rhombohedral perovskite LaNiO3, uniaxial strain ∥ [1-100]: +2.4% by PBEsol+DMFT => largest local d moment surviving at long times in the paramagnet 0.551 Bohr magnetons, maximum equal-time d-shell moment 1.348 Bohr magnetons, mass enhancement factor 2.644
LiAlSe2 [I-42d, No. 122], uniaxial strain ∥ [100]: -2.4% by DFT (PBEsol) => volume 22.9 Å^3/atom